Calculated properties

mitscherlichite (K<sub>2</sub>CuCl<sub>4</sub>·2H<sub>2</sub>O), (1 0 0) surface, outermost layer 2 Cl, subsurface 2 H
functional: r2SCAN
γ<sub>surf</sub>: 0.19 J m-2

CaCuSb (space group P6<sub>3</sub>/mmc), point defect Ca<sub>i</sub>
functional: r2SCAN with HSE06 band edges
(2+/+) charge transition level above the VBM: 0.03 eV
(2+/+) charge transition level below the CBM: 0.26 eV
(+/0) charge transition level above the VBM: 0.18 eV
(+/0) charge transition level below the CBM: 0.11 eV

ordered CdTe<sub>0.75</sub>S<sub>0.25</sub> (space group Pmm2), point defect V<sub>S</sub>
functional: HSE06
(2+/0) charge transition level above the VBM: 0.85 eV
(2+/0) charge transition level below the CBM: 0.50 eV

Ag<sub>2</sub>GaBS<sub>4</sub> (1 0 1) (space group I-4), outermost layer Ag, subsurface S and, on the other side, outermost layer S, subsurface B
functional: r2SCAN
average surface energy: 0.36 J m-2
average tensile surface stress (τ<sub>11</sub> + τ<sub>22</sub>)/2: 0.3 N/m

ThRh2Ge2 (space group I4/mmm), dilute Hf solute
functional: r2SCAN
remark: it replaces Th
ΔH<sub>sol</sub> at saturation: 1.15 eV
volume change: -9.2 Å³ per solute atom

Ti<sub>4</sub>C<sub>3</sub>N (01-18) (space group R-3m), outermost layer Ti<sub>4</sub>C<sub>3</sub>N, subsurface Ti<sub>4</sub>C<sub>3</sub>N
functional: r2SCAN
γ<sub>surf</sub>: 1.66 J m-2

CaAuAl<sub>4</sub>Ge<sub>2</sub> (10-14) (space group R-3m), outermost layer Al, subsurface Al and Ge
functional: r2SCAN
E<sub>vac</sub> − E<sub>F</sub>: 4.05 eV

Sr(VO)2(PO4)2 (space group Fdd2), (010) surface, ending in V over 2 O
functional: r2SCAN+U
occupied surface-state energy relative to the VBM: 0.49 eV
average surface stress (f<sub>xx</sub> + f<sub>yy</sub>)/2 (positive in tension): -0.8 N/m

Cu<sub>2</sub>CdGeTe<sub>2</sub>S<sub>2</sub> (space group C2), point defect F<sub>Te</sub>, at the defect's most favorable μ limit
functional: r2SCAN with HSE06 band edges
remark: further charges may be stable
formation energy (E<sub>F</sub> = E<sub>g</sub>/2): 1.21 eV

NiMnSc<sub>2</sub>O<sub>6</sub> (0 1 0) (space group P2<sub>1</sub>/c), outermost layer O, subsurface O and Sc
functional: r2SCAN+U
γ<sub>surf</sub>: 1.74 J m-2

RbNb<sub>4</sub>Br<sub>11</sub> (0 0 1) (space group Pmma), outermost layer half a plane of Rb, subsurface Br
functional: r2SCAN+rVV10
computed electronic band gap of the surface: 0.48 eV

Cu<sub>2</sub>CdSiTe<sub>2</sub>Se<sub>2</sub> (space group Fmm2), point defect In<sub>Cd</sub>
functional: r2SCAN+rVV10 with HSE06 band edges
no-phonon line energy for hole trapping by the defect in charge state 0: 1.03 eV
lattice relaxation energy for hole capture by the 0 charge state: 0.34 eV
average vibrational quantum for hole capture by a center of charge 0: 20 meV
lower bound to the Huang-Rhys S factor for hole capture at a centre in charge state 0: 17.6
classical nonradiative hole-trapping barrier (defect charge 0 before capture): 0.34 eV
free-to-bound emission peak (radiative hole capture, initial q = 0): 0.68 eV